Simulation summary

r²SCAN with HSE06's shift predicts that Si₃₀Te₅₅Se₁₅ glass (at.%) (remark: a learned potential made the glass) has a RI at 1550 nm of 2.819.
r2SCAN gives amorphous Al-Si-K-O (cation ratio Al:Si:K = 52:37:11) (remark: a learned potential made the glass) an εs of 5.77.
r2SCAN gives (SiO₂)₀.₉₆₉(P₂O₅)₀.₀₃₁ glass (remark: a learned potential made the glass) an εs of 3.87.
r2SCAN predicts that amorphous Fe66B14Ga12Ti8 (remark: a learned potential made the glass) has a density ρ of 7.182 g/cm3, a mean coordination of 12.1, a mean bond length ⟨d⟩ of 2.546 Å and a formation energy per atom (E_form) of -0.0310 eV per atom.
r²SCAN with HSE06's shift predicts that Ge₄₀Te₂₁Se₃₉ glass (at.%) (remark: a learned potential made the glass; this method failed a lab check: Tauc gap, between like materials) has a calculated Tauc-plot optical bandgap of 0.873 eV.
r²SCAN with HSE06's shift predicts that amorphous Pb50Hf26La14W10 oxide (remark: a learned potential made the glass) has a calculated Tauc-plot optical bandgap of 3.09 eV and a RI at 633 nm of 2.247.
r²SCAN with HSE06's shift predicts that (ZnO)₀.₈₆₄(In₂O₃)₀.₀₈(Al₂O₃)₀.₀₅₇ glass (remark: a learned potential made the glass) has a RI at 633 nm of 2.037.
r2SCAN predicts that (HfO₂)₀.₅₅(ZrO₂)₀.₃₄(SrO)₀.₁₁ glass (remark: a learned potential made the glass) has an εs of 21.5.
r²SCAN with HSE06's shift predicts that Sb₄₉Se₁₀S₄₁ glass (at.%) (remark: a learned potential made the glass) has a RI at 1550 nm of 3.449.
r²SCAN with HSE06's shift predicts that amorphous Si60H27N13 at 1.966 g/cm³ (remark: a learned potential made the glass; this method failed a lab check: refractive index) has a RI at 633 nm of 3.043.
r²SCAN+rVV10 predicts that Sn₁₂Ga₁₀Te₅₂S₂₆ glass (at.%) (remark: a learned potential made the glass) has a density ρ of 5.121 g/cm3, a tensile modulus of 24.1 GPa, a mean coordination of 2.63, a mean bond length ⟨d⟩ of 2.644 Å and a formation energy per atom (E_form) of -0.194 eV per atom.
r2SCAN predicts that (ZrO₂)₀.₆(SiO₂)₀.₃(TiO₂)₀.₁ glass (remark: a learned potential made the glass) has an εs of 15.6.